Computed values

Within hybrid DFT (HSE06), B on N's site in BN in F-43m (charge +3, spin 1/2, about C1 symmetry, nucleus: B with 4 N at 1.53 to 1.61 Å, 2.32 Å from the atom with the most spin) (remark: this charge is never the stable one) is found to have a quadrupole coupling eQVzz/h of ¹¹B of 1.18 MHz, a field-gradient asymmetry η of 0.58, a net spin on the atom (in its Voronoi cell) of 0.011 electrons, a net s spin on the atom (in its PAW sphere) of 0.003 electrons and a net p spin on the atom (in its PAW sphere) of 0.006 electrons.